Calculated properties

[r²SCAN] TlGa3Al4I16 (space group P1, #1): shear modulus = 3 GPa, Young's modulus = 7 GPa